C11b WSi2, neutral boron interstitial (B_i), 27-atom cell, W-rich
functional: PBEsol
defect formation energy: 3.4 eV

fluorite-type PtSn2 (Fm-3m), neutral Pt vacancy, 24-atom cell, Sn-rich
functional: PBE
remark: doubtful
defect formation energy: 0.7 eV

SnGeO4 (Cmmm), neutral Ge-on-Sn antisite, 24-atom cell, from the pure elements
functional: optB88-vdW
remark: doubtful: it includes the strain energy of another functional's geometry
defect formation energy: 0.0 eV

Ga1 In3 N4 (P-43m), neutral missing gallium atom (v_Ga), 32-atom cell, from the pure elements
functional: r²SCAN
defect formation energy: 7.5 eV

Au1 P2 Tl1 (R3m), neutral phosphorus-on-thallium antisite defect (P_Tl), 28-atom cell, from the pure elements
functional: PBEsol
defect formation energy: -1.6 eV

Ge3Si5 (Amm2), neutral Cu interstitial, under +1% of biaxial strain in the (100) plane ({110} on the underlying cubic axes), 32-atom cell, Ge-rich
functional: LDA
remark: doubtful: it includes the strain energy of another functional's geometry
defect formation energy: 1.4 eV

Si1 Sn1 (F-43m), neutral missing tin atom (v_Sn), 32-atom cell, Sn-rich
functional: PBE+rVV10L
remark: doubtful: it includes the strain energy of another functional's geometry
defect formation energy: 2.9 eV

C5 Hf1 Ta4 (C2/m), neutral nitrogen interstitial (N_i), 30-atom cell, from the pure elements
functional: PBE
remark: doubtful: it includes the strain energy of another functional's geometry
defect formation energy: 4.0 eV

beta-Li3N, neutral lithium-on-nitrogen antisite defect (Li_N), 24-atom cell, Li-rich
functional: MACE-MPA-0 (machine-learned potential)
defect formation energy: 4.9 eV

Ga3 In5 N8 (P-4), neutral gallium-on-indium antisite defect (Ga_In) (site 1 of 4), 32-atom cell, from the pure elements
functional: PBE
defect formation energy: -1.1 eV

InAl6P5As2 (Imm2), neutral Al vacancy (site 2 of 6), 28-atom cell, from the pure elements
functional: PBEsol
defect formation energy: 4.9 eV

La1 Ru2 Si2 (I4/mmm), neutral missing ruthenium atom (v_Ru), 25-atom cell, from the pure elements
functional: SevenNet-l3i5 (machine-learned potential)
defect formation energy: 1.8 eV

Au1 Hf2 (I4/mmm), neutral missing gold atom (v_Au), under -0.75% of biaxial strain in the (001) plane, 27-atom cell, Hf-rich
functional: PET-OMAD-S (machine-learned potential)
defect formation energy: 0.7 eV

Al2 As4 Ga3 Sb1 (R3m), neutral missing gallium atom (v_Ga) (site 1 of 3), 30-atom cell, from the pure elements
functional: PET-OMat-S (machine-learned potential)
defect formation energy: 1.6 eV

C (Fd-3m), neutral H interstitial, 54-atom cell, from the pure elements
functional: r²SCAN
remark: doubtful: it includes the strain energy of another functional's geometry
defect formation energy: 5.4 eV

C3 Ge1 Si4 (P-43m), neutral missing germanium atom (v_Ge), 32-atom cell, from the pure elements
functional: PET-MAD-S 1.6 (machine-learned potential)
defect formation energy: 1.5 eV

Eu1 Sn3 (P4/mmm), neutral missing tin atom (v_Sn) (site 2 of 2), 32-atom cell, Eu-rich
functional: PET-OMat-S (machine-learned potential)
defect formation energy: -0.1 eV

Sb2 Se3 (Pnma), neutral oxygen interstitial (O_i), 40-atom cell, Sb-rich
functional: PBE+D3(BJ)
defect formation energy: 0.0 eV

Ga4AlPAs4 (P1), neutral Ga vacancy (site 3 of 4), 30-atom cell, from the pure elements
functional: MACE-MPA-0 (machine-learned potential)
defect formation energy: 2.7 eV

tetragonal PbTiO3 (P4mm), neutral Pb-on-Ti antisite, 30-atom cell, from the pure elements
functional: PW91
remark: doubtful: it includes the strain energy of another functional's geometry
defect formation energy: 9.0 eV

Ir1 O2 (P42/mnm), neutral missing iridium atom (v_Ir), 24-atom cell, Ir-rich
functional: PBEsol
remark: doubtful: it includes the strain energy of another functional's geometry
defect formation energy: 3.1 eV

Mo1 N2 Nb1 (Pmm2), neutral native nitrogen interstitial (N_i), 32-atom cell, from the pure elements
functional: SevenNet-0 (machine-learned potential)
remark: doubtful: the cell, or its vacuum, may be too small for this result
defect formation energy: 1.3 eV

Al1 Fe1 La2 O6 (R-3), neutral missing aluminum atom (v_Al), 40-atom cell, from the pure elements
functional: PBEsol
remark: doubtful
defect formation energy: 5.7 eV

Si1 W1 Zr1 (P31m), neutral missing silicon atom (v_Si) (next to 3 W and 6 Zr), 27-atom cell, from the pure elements
functional: r²SCAN
defect formation energy: 3.7 eV

Al1 In3 O6 (R3), neutral aluminum-on-indium antisite defect (Al_In) (site 1 of 3), 40-atom cell, from the pure elements
functional: vdW-DF-C09
remark: doubtful: it includes the strain energy of another functional's geometry
defect formation energy: -3.1 eV

Al1 In1 Sb2 (P-4m2), neutral indium-on-aluminum antisite defect (In_Al), 32-atom cell, from the pure elements
functional: LAK
remark: doubtful: it includes the strain energy of another functional's geometry
defect formation energy: 0.2 eV

Mo1 N1 (P63/mmc), neutral missing molybdenum atom (v_Mo) (site 2 of 2), 32-atom cell, Mo-rich
functional: r²SCAN
remark: doubtful: it includes the strain energy of another functional's geometry
defect formation energy: -0.3 eV

Al6 Co2 Ir1 Ni3 (I4/mmm), neutral missing aluminum atom (v_Al) (14-fold site), 24-atom cell, from the pure elements
functional: RPBE
remark: doubtful: it includes the strain energy of another functional's geometry
defect formation energy: 2.5 eV

Mg1 O2 Zn1 (P3m1), neutral missing magnesium atom (v_Mg) (site 1 of 3), 36-atom cell, from the pure elements
functional: r²SCAN
remark: doubtful: it includes the strain energy of another functional's geometry
defect formation energy: 9.2 eV

Fe3N (P6322), neutral C interstitial, 24-atom cell, Fe-rich
functional: PBE
defect formation energy: 0.4 eV

Mo1 Se4 Ta1 (Cm), neutral missing molybdenum atom (v_Mo), 36-atom cell, from the pure elements
functional: r²SCAN
remark: doubtful: it includes the strain energy of another functional's geometry
defect formation energy: 4.2 eV

Mo1 S3 Se1 Ta1 (P3m1), neutral sulfur-on-tantalum antisite defect (S_Ta), 24-atom cell, from the pure elements
functional: revTPSS
remark: doubtful: it includes the strain energy of another functional's geometry
defect formation energy: 4.6 eV